- InRh4Fe3 (P4/mmm, tetragonal): r2SCAN + SOC magneto-crystalline anisotropy energy density K_MCA 0.23 MJ/m³, magnetocrystalline anisotropy energy 0.055 meV per magnetic atom, magnetic anisotropy field HK 0.42 T, dimensionless magnetic hardness (κ) 0.39, BH_max limit 322 kJ/m³
- MnCrY2Si2C (Cm, monoclinic): r2SCAN meta-GGA Curie transition temperature 741 K, magnetic ordering temperature in the mean-field approximation 968 K, paramagnetic Curie–Weiss temperature -441 K, energy span of the magnon dispersion 307 meV
- IrNi4Co3 (C2/m, monoclinic): r2SCAN + SOC magneto-crystalline anisotropy energy density K_MCA 1.76 MJ/m³, magnetocrystalline anisotropy energy 0.14 meV per magnetic atom, magnetic anisotropy field HK 3.7 T, dimensionless magnetic hardness (κ) 1.26, BH_max limit 278 kJ/m³
- Pd4Ru (I4/m, tetragonal): r2SCAN meta-GGA (remark: With all its spins parallel, the crystal lies 14 meV per spin above this order in r2SCAN, which is far less than in the model. So its spins don't follow the model, and none of these values can be relied on) paramagnetic Curie–Weiss temperature -142 K
- AuSe3 (Pnma), 197Au Mössbauer spectrum: r2SCAN+rVV10 gold quadrupole splitting Δ 2.97 mm/s, principal component of the electric field gradient at the gold site 27.7 ×10²¹ V/m², electric field gradient asymmetry η at the gold nucleus 0.24
- NpULi2N4 (I-4m2, tetragonal), 237Np Mössbauer parameters: r2SCAN meta-GGA Np isomer shift δ (vs. NpAl2) -15 mm/s
- Cr2CeRbO8 (C2/m, monoclinic): HSE06 hybrid DFT computed direct band gap 1.80 eV
- SnCrTlS4 (Pm, monoclinic): r2SCAN + SOC μ_orb of Cr (spins ∥ a) -0.019 μB, Cr orbital magnetic moment (spin quantization axis along b) -0.017 μB
- Ti3La4O12 (R-3, rhombohedral): r2SCAN meta-GGA directionally averaged linear thermal expansion coefficient αL at 100 K 6.0 10⁻⁶/K, directionally averaged linear thermal expansion coefficient αL at 200 K 9.1 10⁻⁶/K, directionally averaged linear thermal expansion coefficient αL at 300 K 10.5 10⁻⁶/K, directionally averaged linear thermal expansion coefficient αL at 400 K 11.2 10⁻⁶/K, directionally averaged linear thermal expansion coefficient αL at 500 K 11.5 10⁻⁶/K, directionally averaged linear thermal expansion coefficient αL at 700 K 11.9 10⁻⁶/K
- AuRh2Ca5 (I4/mcm, tetragonal): r2SCAN meta-GGA principal component of the electric field gradient at the gold site 3.42 ×10²¹ V/m², electric field gradient asymmetry η at the gold nucleus 0.00, Au quadrupolar coupling constant CQ (absolute value) 45.2 MHz, highest Au NQR frequency 22.6 MHz
- ordered MoSe0.5S1.5 (P3m1, trigonal): HSE06 + SOC σcc/τ at zero doping and T = 600 K 2.2e-05 ×10¹⁸ per Ω m s, σcc/τ at zero doping and T = 900 K 0.0015 ×10¹⁸ per Ω m s
- Rb3Ag2FeF9 (P-3m1): r2SCAN meta-GGA Curie transition temperature 172 K, magnetic ordering temperature in the mean-field approximation 190 K, paramagnetic Curie–Weiss temperature 190 K, energy span of the magnon dispersion 29 meV
- IrCr2C (R3m, rhombohedral): r2SCAN + SOC orbital moment of Ir with magnetisation in the [1 0.50 −0.08] direction 0.031 μB, Ir orbital magnetic moment (spin quantization axis along b) 0.014 μB
- Cu3Ir2La3 (Cmcm, orthorhombic), 193Ir Mössbauer parameters: r2SCAN meta-GGA iridium quadrupole splitting Δ 4.27 mm/s, principal component of the electric field gradient at the iridium site 25.1 ×10²¹ V/m², electric field gradient asymmetry η at the iridium nucleus 0.82
- lithium niobite (NbLiO2), O-site F: r2SCAN with HSE06 band edges (remark: further charges may be stable) ZPL (h⁺ capture at q = 0) 1.45 eV, classical activation energy for non-radiative capture of a hole by the defect with charge 0 0.25 eV, peak emission energy Eem for hole capture at charge 0 (if radiative) 0.81 eV
- PdHgBaF6 (C2, monoclinic): r2SCAN meta-GGA Hg quadrupolar coupling constant CQ (absolute value) 321 MHz, highest Hg NQR frequency 162 MHz